Benchmark for Os4Al13 (C2/m)

Band gap
- calculated, SCAN: 0.00 eV
- calculated, PW91: 0.00 eV
- calculated, r²SCAN: 0.00 eV
- calculated, PBEsol: 0.00 eV
- calculated, PBE: 0.00 eV
- measured: 0 eV (a metal, no gap)